[r2SCAN+rVV10] tungsten carbide (101̄0) deposited on hafnium(101̄1): work of separation = 5.43 J/m², shortest distance across = 2.16 Å, contact potential = 1.50 eV